Simulation summary

At the optB88-vdW//rev-vdW-DF2 level, CH3Cl adsorbed on Si-terminated C49-TiSi2(021) (axes a < c < b) (remark: the same calculation in rev-vdW-DF2 missed its lab check) shows an adsorption energy E_ads (negative = bound) of -0.33 eV and a formation energy relative to CH4(g), HCl(g) and H2(g) of 0.49 eV. According to RPBE, S substituting for Mo at the tetragonal MoSi2(110)/Ti-terminated TiN(111) coincidence interface (area per solute 0.71 nm², supercell with 4:9 surface cells, rotation angle 0.1°, in-plane strains in TiN of 0.9% and 0.6%) (remark: the same calculation in r2SCAN missed its lab check; an idealized interface, with no sites tried inside the TiN; the conductor would break within itself first) has a change in Griffith work of interfacial separation per solute atom (Rice-Wang, negative if embrittling), solute on the MoSi2 fracture surface of -2.25 eV. According to B3LYP-D4/C-PCM, the second intermediate in the aqueous cleavage of the Si-H bond of SiH(GeH3)F-H (a cluster model of SiGe) by OH⁻ (3 further explicit waters, etchant at 1 mol/L, associative path; at this point: with the bond broken and a new group on the center) has a silicon–hydrogen separation along the bond to the leaving group of 3.462 Å, a Si-O bond length (entering group) of 1.622 Å and a bond angle between the newly attached and departing groups of 35 deg. At the r²SCAN+rVV10 level, a loss peak (mostly the Si-H stretch of SiH bonded to three Si) in the infrared difference spectrum (after less before, reacting groups only, field normal to the surface, 20 cm-1 line width) of the step PH3(g) → PH2* + H* (at two bonded surface atoms (bare Si and bare Si)) on Si(110) surface with all other sites capped by H (cell area 1.3 nm²) (remark: the product may have lower forms) shows a harmonic vibrational frequency of 2139 1/cm.